| crystal | space group | case | functional | remark | result |
|---|---|---|---|---|---|
| SiHI adsorbed on Si-terminated ZrSi2(021) (axes c < a < b) | - | - | rev-vdW-DF2 | this method missed its lab check | formation energy relative to SiH4(g), HI(g) and H2(g) -1.72 eV |
| BH2N(C(CH3)(NCH3))(CH3) adsorbed on Ru(0001) | - | - | detailed balance with unit sticking on r2SCAN+rVV10//rev-vdW-DF2 | the same calculation in rev-vdW-DF2 missed its lab check on binding energies | log10(k_des/s⁻¹) at 200 °C -22.1; log10(k_des/s⁻¹) at 300 °C -14.6; log10(k_des/s⁻¹) at 400 °C -9.4 |
| dissociation of adsorbed SiHOC(CH3)(CHC(CH3)(O)) into acac* and SiH* on Cu(111) | - | acac: acetylacetonate | harmonic transition-state theory on RPBE//rev-vdW-DF2 | - | log10 of the rate constant of the forward reaction in s⁻¹ at 200 °C 4.8; log10 of the rate constant of the forward reaction in s⁻¹ at 300 °C 6.2; log10 of the rate constant of the forward reaction in s⁻¹ at 400 °C 7.2; log10 of the backward rate constant in site⁻¹ s⁻¹ at 300 °C and unit coverages 10.9 |
| NiSi2-on-NiSi2(111) thermal ALD (Si-terminated starting surface, Ni(PF3)4 pulse, then SiHCl3 pulse, then H2 pulse) | - | doses: 10 Pa for 2 s then 100 Pa for 10 s then 100 Pa for 10 s, with 5 s purges | a mean-field microkinetic model on optB88-vdW//rev-vdW-DF2 (worse than guessing on published processes) | this model missed its lab check; saturation is unsure, as dense layers rebuild the surface; no growth of NiSi2; that may be false, as this functional puts deposition too far uphill; not yet steady | net per-cycle Ni growth at 400 °C 0.00 atoms/nm²; net per-cycle Si growth at 400 °C 0.00 atoms/nm² |
| amorphous phase of InGaZnO4 (270 K/ps quench) | - | Ga atom (bonded to 4 O; 3.25 Å from the defect) at an O vacancy (charge +2; the missing O was bonded to 2 In and 1 Zn; nearest metals Zn at 2.0 Å, In at 2.0 Å, In at 2.6 Å, Ga at 3.1 Å and Ga at 3.2 Å) | r2SCAN | not checked against measurements; a learned potential made the glass; without the cell's charged background, about 0.2 eV higher per unit of positive charge; with the core hole its sign may differ | initial-state ΔBE(Ga 1s) vs. the Ga mean in the defect-free film 0.04 eV; ΔEB(Ga 1s, initial state) with respect to the same site in the defect-free cell 0.04 eV |
| rock-salt titanium nitride | - | Ru substitutional on Ti (Ru(Ti)) | RPBE | not checked against measurements | isotropic elastic dipole (positive for lattice expansion) 1.2 eV |
| D022 vanadium trialuminide | - | D0_22 structure | PBEsol + Boltzmann transport | the same calculation in r2SCAN missed its lab check | ρph along the a axis at 373 K 47.6 μΩ·cm; ρph along the c axis at 373 K 30.0 μΩ·cm; direction-averaged phonon-limited resistivity at 373 K 39.8 μΩ·cm |
| a shorted capacitor of wurtzite GaN (0001) between Zr-ended ZrB2(0001) electrodes | - | 8 cation planes thick, AlB2-type ZrB2 strained to fit the film, abrupt single-domain model, at the interface that the polarization points away from | r2SCAN+rVV10 | not checked against measurements | interfacial separation (outermost film cations to first electrode plane) 2.50 Å; first-layer buckling of the electrode 0.00 Å; Bader charge summed over the near half of the electrode, per interface area 7.05 e/nm²; avg. Bader charge, outermost film N -1.74 e; maximum height of the film's N atoms above its outermost cation plane 0.76 Å |
| adsorbed CHCHCHCHC on Ni–Si-terminated NiSi(010) (lattice constants ordered b < a < c) | - | - | rev-vdW-DF2 | the surface itself rearranges | Bader net charge Q_ads -2.39 e; ΔΦ (after minus before adsorption) at one adsorbate per 1.16 nm² -0.56 eV; wavenumber of the stiffest harmonic adsorbate mode 3076 cm⁻¹ |
| amorphous indium gallium oxide (3:1 In:Ga) with one O replaced by N | - | O site, original bond lengths 1.85 Å (Ga) and 2.17, 2.31, 2.32 Å (In) | HSE06 | a learned potential made the glass; not checked against measurements, and a related check on crystals missed; one site in one model; includes a lasting rearrangement of the glass | (+/-) thermodynamic transition level above the valence band edge 1.62 eV |
| vacancy-compensated Cd-doped Pca2₁ HfO2, Cd on 6.25% of cation sites and vacancies on 3.12% of O sites | - | zero pressure, one Hf30Cd2O62 SQS | r2SCAN+rVV10 | not checked against measurements | mean electronic dielectric constant 4.69 |
| beryllium selenide | F-43m, no. 216 | coherent twin interface on the (111) plane, ortho-twin | LDA on r2SCAN geometries | not checked against measurements | planar fault energy 11.2 mJ/m² |
| amorphous SiO2 surface with an OH density of 4.1 nm⁻² | - | methoxo(methyl)bis(methylcyclopentadienyl)hafnium adsorbed on a full inhibitor layer of bis(dimethylamino)dimethylsilane (bound by SiMe2(NMe2)2 + H* → SiC4H12N* + C2H7N; 2.1 per nm²), surface cell area 1.45 nm² | rev-vdW-DF2//r2SCAN+rVV10 | not checked against measurements; one patch of a glass that a learned potential made; the slab has a lower form | molecular adsorption energy (negative if bound) -0.88 eV |
| bare RuAl (110) substrate | - | surface Al atom (bonded to 6 Ru and 4 Al, and to O of the adsorbate; 0.2 Å below the adsorbate-free surface's top heavy atom) beside intact adsorbed WOCl4, at a coverage of 1.00/nm² | r2SCAN+rVV10 | at best metastable, as a reacted form is lower | smallest bonded Al–Ru distance 2.41 Å; longest Al–Ru bond length 2.68 Å; length of the shortest aluminum–aluminum bond 2.79 Å; Al-Al bond length (max) 3.01 Å; r(Al_surf–O_ads) 1.99 Å |
| MoO2I2 + B → MoO2I + BI reaction with all species adsorbed on Mo(321) | - | - | harmonic transition-state theory on rev-vdW-DF2 | this method missed its lab check on barriers; only an estimate, as no saddle converged | 200 °C forward rate constant per site at unit coverages, log10(k/s⁻¹) -1.2; 300 °C forward rate constant per site at unit coverages, log10(k/s⁻¹) 1.3; 400 °C forward rate constant per site at unit coverages, log10(k/s⁻¹) 3.2 |
| freestanding (100)-oriented HfO2 thin film 5 cation layers thick, cut from the ferroelectric orthorhombic Pca2_1 phase | - | c as the polar axis, unpassivated | r2SCAN+rVV10 | not checked against measurements | CN_eff (cation layer 1 from the surface, two-face average) 4.8; CN_eff (cation layer 2 from the surface, two-face average) 6.1; CN_eff (cation layer 3 from the surface, two-face average) 6.4 |
| Si(110):H with one Si–H bond per top-layer atom | - | reaction Si-H* + aniline → Si-NHPh* + H2, lateral cell area 1.25 nm², under 10 Pa of gas | transition-state theory on rev-vdW-DF2//r2SCAN+rVV10 | this method missed its lab check on sticking probabilities; with estimated vibrations | log10 of the net rate per site in s⁻¹ at 150 °C, ignoring competing reactions -19.9; log10 of the net rate per site in s⁻¹ at 250 °C, ignoring competing reactions -16.3; log10 of the net rate per site in s⁻¹ at 350 °C, ignoring competing reactions -13.8; log10 of the net rate per site in s⁻¹ at 450 °C, ignoring competing reactions -12.0 |
| (La, Na) co-doped SrTiO3 perovskite (1 La and 1 Na on Sr sites per 8 f.u.) | - | lowest-energy config. found, stress = 0, SG C2, pseudocubic a ≤ b ≤ c, single domain, 0 K, const. strain | r2SCAN+rVV10 with PBEsol's Born charges and ε∞ | this method missed its lab check; a very soft mode makes the permittivity uncertain along one axis; functionals disagree over twofold along one direction; functionals disagree on whether it's polar; the cell is polar, so this may be a frozen ferroelectric's response; omits the quantum motion that keeps real SrTiO3 non-polar | smallest principal static dielectric constant εs,min 730; second-largest principal static dielectric constant 770; static dielectric constant εs (largest principal component) 990 |
| breakup of surface-bound CH3CNCH3 into an adsorbed CH3NCCH2 fragment and one hydrogen adatom on the scandium/silicon-terminated (010) face of ScSi (c the shortest axis, b the longest) | - | - | r2SCAN+rVV10//rev-vdW-DF2 | not checked against measurements; the program warned about an electronic state | reaction energy with each species adsorbed separately -0.33 eV |
| the aqueous conversion of [Hf(C6H5O7)(OH)2(H2O)2]⁻ (capped trigonal prismatic, singlet, ligand bound by 1 alcohol O and 2 carboxyl O, protonated at carboxyl O) to [Hf(C6H6O7)(OH)3(H2O)]⁻ (octahedral, singlet, ligand bound by 1 alcohol O and 1 carboxyl O, protonated at carboxyl O ×2) | - | balanced by liquid water; ligand, in any protonation state: citrate | ωB97M-V/SMD//B3LYP-D4 with 12 explicit outer waters and a learned potential's vibrations | not checked against measurements; unsure by about 10 kJ/mol | standard Gibbs energy change at 25 °C 24.0 kJ mol⁻¹ |
| amorphous Si3N4 with F and NH surface densities of 4.3 and 4.3 nm⁻², respectively | - | reaction F* + BuSH → SBu* + HF (BuSH = butanethiol), lateral cell area 1.16 nm², under 10 Pa of gas | transition-state theory on ωB97M-V//r2SCAN+rVV10 | not checked against measurements; its edge-sharing tetrahedra may be unusually reactive; one patch of a glass that a learned potential made; the slab has a lower form | EA (Arrhenius) for volatile product desorption at 250 °C 0.31 eV; lg(k_des/s⁻¹) for gaseous product desorption, T = 250 °C 12.0 |
| gas-phase dissociative ionization e⁻ + Hacnac → CH3NHC(CH)CH3⁺ (rearranged) + CH3CO + 2 e⁻ | - | parent molecule: 4-methylamino-3-penten-2-one | B2GP-PLYP-D3(BJ)//ωB97X-D3(BJ) | this method's mean absolute error is over its lab check's limit | 0 K thermochemical threshold energy 9.25 eV |
| wurtzite AlN | P63mc | O on N's site next to interstitial H, charge 0, Cs symmetry, atom: the defect's O, with 4 Al and 1 H as neighbours | r2SCAN | - | Einstein wavenumber ν̃_E in the stiffest direction with the remaining atoms held fixed 548 cm⁻¹; single-atom vibrational frequency along the axis of intermediate stiffness with all other atoms frozen 523 cm⁻¹; single-atom vibrational frequency in the softest direction with all other atoms frozen 382 cm⁻¹ |
| gas-phase reaction PH2(NMe2) → PH3 + MeN=CH2 | - | - | PBE0-D3(BJ) | not checked against measurements | single-step barrier height in enthalpy at 298 K 307.0 kJ mol⁻¹; Δ‡S (one step, 298 K, 1 bar) -4 J/(mol K) |
| Al | Fm-3m | cleavage through a sheet of Pt on Al sites in the (111) plane, 3.63 Pt per nm² or 1 per 4 primitive cells of the plane, neutral cell, cut between atomic planes 2.30 Å apart | RPBE on rescaled r2SCAN geometries | not checked against measurements | relaxed cleavage energy (sum over both faces) 1.503 J/m^2 |
| gas-phase dissociative electron attachment e⁻ + TaEtCl → TaEt + Cl⁻ | - | - | CCSD(T)//ωB97X-D3(BJ) | not checked against measurements; a ground state's spin is unsure; spin-contaminated | 0 K thermochemical threshold energy 1.62 eV |
| P21/c-phase HfO2 with 6.25% of the cation sites taken by Sc and 3.12% of the anion sites taken by F | - | zero pressure, one Hf30Sc2O62F2 SQS | r2SCAN+rVV10 | - | effective coordination of Sc atoms 6.8; average length of bonds to Sc 2.141 Å; effective coordination of Hf atoms 6.7; average length of bonds to Hf 2.125 Å; effective coordination of O atoms 3.5; average length of bonds to O 2.125 Å |
| bare Cu(111) versus methylated amorphous SiO2 (a model of SiOCH), with 2.8 Si-CH3 and 1.4 OH per nm² | - | initial uptake of HfCl4 after the inhibitor acetic acid (100 Pa; a layer with a one-molecule gap in each cell wherever it stays, which leaves SiOCH with none), precursor at 10 Pa | transition-state theory on r2SCAN+rVV10 (no better than guessing on published processes) | this method missed its lab check on sticking probabilities; first steps on ideal surfaces, not a film's selectivity; one patch of a glass that a learned potential made; the slab may have a lower form; this approach missed its lab check on selectivity; uptake on Cu(111) is rough | orders of magnitude by which uptake on Cu(111) is faster than on SiOCH at 150 °C 0.7; orders of magnitude by which uptake on Cu(111) is faster than on SiOCH at 250 °C 1.4; orders of magnitude by which uptake on Cu(111) is faster than on SiOCH at 350 °C 1.8 |
| FE o-phase HfO2 (Pca2_1) containing substitutional Y (12.5% of cations, filling adjacent bc cation planes in turn) and compensating O vacancies (3.12% of O sites) | - | homogeneous switching via polar/spacer layer exchange, stress-free Hf28Y4O62 cell | LDA | the same calculation in r2SCAN+rVV10 missed its lab check; real films switch at far lower fields | intrinsic coercive field from max. dE/dP along the path, forward switching 8.3 MV/cm; intrinsic coercive field from max. dE/dP along the path, backward switching 7.0 MV/cm |
| gaseous Hf(NEtMe)3⁺ | - | singlet, rearranged, cation of: tris(ethylmethylamido)hafnium | ωB97X-D3(BJ) | - | E_ZPE 9.065 eV |
| gas-phase reaction Bi(NiPr2)3 → BiH(NiPr2)2 + iPrN=CMe2 | - | - | ωB97M-V//PBE0-D3(BJ) | not checked against measurements | ΔH_298K for the reaction 52.7 kJ mol⁻¹; reaction Gibbs free energy at 298 K and 1 bar -15 kJ mol⁻¹; reaction Gibbs free energy at 500 K and 1 bar -62 kJ mol⁻¹; reaction Gibbs free energy at 700 K and 1 bar -108 kJ mol⁻¹ |
| gas-phase dissociation AlPhCl → AlCl + Ph | - | - | B2GP-PLYP-D3(BJ)//ωB97X-D3(BJ) | not checked against measurements | 0 K bond dissociation energy 1.99 eV |